With GGA-PBEsol, we obtain for a (101)-cut slab of Ag$_2$In (about 8 Å thick ({610} on the underlying cubic axes), with Sn for the outermost In) a work function of 4.4 eV.

Calculations on a neutral Cu vacancy in Sr$_2$NiCuAs$_2$ (P$\bar{6}$m2) (24-atom cell, from the pure elements) with BEEF-vdW yield a defect formation energy of 0.6 eV.